## monoclinic Al4SnO8 (space group C2/m, monoclinic)
r2SCAN meta-GGA results
formation enthalpy: -2.95 eV atom⁻¹

## monoclinic holmium oxysulfate (space group C2/c, monoclinic)
r2SCAN+rVV10 results
formation enthalpy: -3.06 eV atom⁻¹

## tetragonal Ga4SbSe3 (space group I4/mmm, tetragonal)
r2SCAN+rVV10 results
formation enthalpy: -0.33 eV atom⁻¹

## HgTe2O2F10 (space group C2/c)
r2SCAN+rVV10 results
formation enthalpy: -1.91 eV atom⁻¹

## rhombohedral LiCa3OsO6 (space group R-3c, rhombohedral)
r2SCAN meta-GGA results
formation enthalpy: -2.52 eV atom⁻¹

## tetragonal As2OS2 (space group P4/nmm, tetragonal)
HSE06+D3 results
formation enthalpy: -0.26 eV atom⁻¹

## Hg6Si2O7 (space group C2/m)
r2SCAN meta-GGA results
formation enthalpy: -1.41 eV atom⁻¹

## tetragonal Tl2AlF5 (space group P4/mmm, tetragonal)
r2SCAN meta-GGA results
formation enthalpy: -2.92 eV atom⁻¹

## tetragonal FePd2Pt5 (space group I4/mmm, tetragonal)
r2SCAN meta-GGA results
formation enthalpy: -0.19 eV atom⁻¹

## orthorhombic La3WO7 (space group Pnma, orthorhombic)
HSE06 hybrid DFT results
formation enthalpy: -3.15 eV atom⁻¹

## hexagonal CrRu3 (space group P6_3/mmc, hexagonal)
r2SCAN meta-GGA results
formation enthalpy: 0.04 eV atom⁻¹

## tetragonal Ca122 (space group I4/mmm, tetragonal)
r2SCAN meta-GGA results
formation enthalpy: -0.58 eV atom⁻¹

## orthorhombic Fe3Al2 (space group Fdd2, orthorhombic)
r2SCAN meta-GGA results
formation enthalpy: -0.15 eV atom⁻¹

## TlGdMo2O8 (space group Pbcn)
r2SCAN+U results
formation enthalpy: -2.33 eV atom⁻¹

## tetragonal SrMnSb2 (space group P4/nmm, tetragonal)
r2SCAN meta-GGA results
formation enthalpy: -0.76 eV atom⁻¹

## hexagonal CeCdTl (space group P6_3/mmc, hexagonal)
r2SCAN meta-GGA results
formation enthalpy: -0.40 eV atom⁻¹

## spinel AgIn5S8
r2SCAN+rVV10 results
formation enthalpy: -0.73 eV atom⁻¹

## Sc6TeO12 (space group R-3)
r2SCAN meta-GGA results
formation enthalpy: -3.35 eV atom⁻¹

## SrAg8Al4 (space group I4/mmm)
r2SCAN meta-GGA results
formation enthalpy: -0.18 eV atom⁻¹

## A15 niobium-germanium
r2SCAN meta-GGA results
formation enthalpy: -0.33 eV atom⁻¹

## orthorhombic Mg3ZnSe4 (space group Pmn2_1, orthorhombic)
r2SCAN meta-GGA results
formation enthalpy: -1.31 eV atom⁻¹

## HfTiZnN (space group Cmcm)
r2SCAN meta-GGA results
formation enthalpy: -1.19 eV atom⁻¹

## Sc2InAl (space group P4/mmm)
r2SCAN meta-GGA results
formation enthalpy: -0.51 eV atom⁻¹

## monoclinic BaBi2O4 (space group C2/m, monoclinic)
HSE06+D3 results
formation enthalpy: -1.73 eV atom⁻¹